Computed values

crystal & symmetry & theory & result \\
\hline
monoclinic NaHf$_{4}$Nb$_{6}$Sn$_{4}$C$_{8}$ & P2/m & r2SCAN & theoretical density 8.38 g/cm^3; energy relative to competing phases 31 meV/atom; atomization energy per atom 6.72 eV atom⁻¹; total DOS at the Fermi energy 0.23 per eV per atom \\
Ba4As2Te & Pnma & r2SCAN+rVV10 & theoretical density 4.92 g/cm^3; energy relative to competing phases 38 meV/atom; atomization energy per atom 4.07 eV atom⁻¹ \\
Rh3Pt2Ge & P3m1 & r2SCAN+rVV10 & theoretical density 15.01 g/cm^3; energy relative to competing phases 105 meV/atom; atomization energy per atom 5.75 eV atom⁻¹; total DOS at the Fermi energy 0.92 per eV per atom \\
tetragonal YMoSbO$_{6}$ & P-42$_{1}$m & r2SCAN+U+rVV10 & theoretical density 5.24 g/cm^3; energy relative to competing phases 87 meV/atom \\
Mg2CdZn2S5 & I-4m2 & r2SCAN & theoretical density 3.44 g/cm^3; energy relative to competing phases 25 meV/atom; atomization energy per atom 3.41 eV atom⁻¹ \\
trigonal WSeS (tungsten sulfoselenide) & P-3m1 & r2SCAN+rVV10 & theoretical density 8.39 g/cm^3; energy relative to competing phases 13 meV/atom; atomization energy per atom 5.48 eV atom⁻¹ \\
orthorhombic Hf$_{3}$Zr$_{2}$TiC$_{4}$N$_{2}$ & Pmma & PBEsol & theoretical density 9.90 g/cm^3; energy relative to competing phases 42 meV/atom; total DOS at the Fermi energy 0.22 per eV per atom \\
trigonal BiSc$_{2}$ZrS$_{2}$ & P-3m1 & r2SCAN & theoretical density 6.18 g/cm^3; energy relative to competing phases 143 meV/atom; atomization energy per atom 5.11 eV atom⁻¹; total DOS at the Fermi energy 0.42 per eV per atom \\
orthorhombic Zr$_{3}$TiIn$_{4}$Si$_{6}$Te$_{2}$ & Amm2 & r2SCAN+rVV10 & theoretical density 6.15 g/cm^3; energy relative to competing phases 39 meV/atom; atomization energy per atom 4.77 eV atom⁻¹; total DOS at the Fermi energy 0.28 per eV per atom \\
monoclinic Cs$_{2}$Pd$_{9}$Pt$_{4}$Rh$_{2}$Te$_{30}$ & Cm & r2SCAN+rVV10 & theoretical density 8.04 g/cm^3; energy relative to competing phases 27 meV/atom; atomization energy per atom 3.69 eV atom⁻¹; total DOS at the Fermi energy 0.37 per eV per atom \\
Nb6HgAl & P4/nmm & r2SCAN & theoretical density 8.93 g/cm^3; atomization energy per atom 5.40 eV atom⁻¹; total DOS at the Fermi energy 0.732 per eV per atom \\
monoclinic Pd$_{3}$PtB$_{2}$ & Pm & r2SCAN & theoretical density 11.57 g/cm^3; energy relative to competing phases -5 meV/atom; atomization energy per atom 5.36 eV atom⁻¹; total DOS at the Fermi energy 0.27 per eV per atom \\